crystal; system; method; remark; quadrupole coupling eQVzz/h of ¹⁷O [MHz]; net spin on the atom (in its Voronoi cell) [electrons]
corundum (Al2O3); zinc on the aluminum site neighboring carbon on the oxygen site, charge 0, spin 1/2, about C1 symmetry, nucleus: O with 3 Al at 1.82 to 2.03 Å and 1 Zn at 2.11 Å, 2.55 Å from the atom with the most spin; r²SCAN on HSE06 geometries; this charge is never the stable one; 1.63; 0.070